{"formula": "wurtzite CaO with 8 Zn for Ca in 16 formula units", "case": "one quasi-random cell, stress-free", "xc": "HSE06 on r2SCAN+rVV10 geometries", "remark": "not checked against measurements; the wurtzite cell's phonons weren't tested", "energy relative to the rock-salt phase [meV per formula unit]": -22.9}